DFT results

ωB97M-V/SMD//B3LYP-D4 gives the Si–O bond-breaking reaction of the SiO2 model cluster Si(OH)3-OSi(OH)3 with HO2⁻ (O–O bond retained) in water (3 added explicit waters, c(etchant) = 1 mol/L, along the associative path) (remark: this method missed its lab check) an E_elec(RC) rel. to isolated reactants of -102.8 kJ mol⁻¹, a ΔE_elec of TS1 (Si–O formation, H transfer) vs. separated reactants of -60.2 kJ mol⁻¹, an electronic energy of the intermediate adduct with respect to the isolated reactants of -94.6 kJ mol⁻¹, a ΔE(TS2, Si–O cleavage) relative to separated reactants of -48.5 kJ mol⁻¹ and an E_elec(PC) rel. to isolated reactants of -72.1 kJ mol⁻¹. collision-limit rate theory on ωB97M-V//ωB97X-D3(BJ) predicts that the gas-phase protolysis ZnCl2 + CH3OH → Zn(CH3O)Cl + HCl (remark: this method missed its lab check on rates; no saddle was found, and the real rate may be far lower) has an upper bound on log10(k_∞/cm³ molecule⁻¹ s⁻¹) at 100 °C of -22.4, an upper bound on log10(k_∞/cm³ molecule⁻¹ s⁻¹) at 200 °C of -19.6, an upper bound on log10(k_∞/cm³ molecule⁻¹ s⁻¹) at 300 °C of -17.7 and an upper bound on log10(k_∞/cm³ molecule⁻¹ s⁻¹) at 400 °C of -16.4.